Computed values

Calculations on a 2D slab of HfZrSn2Se8 with DFT (r2SCAN) yield an alloy formation energy referenced to the corresponding ZrSnSe4 and HfSnSe4 sheets of 0.160 meV atom⁻¹.